Calculated properties

When LuPd2Cu2 (Cmmm) (spin-orbit: if heavy) is calculated with the bands' velocities (r2SCAN, with PBEsol's spin-orbit correction), the r2SCAN plasma energy including any spin-orbit correction is 4.23 eV.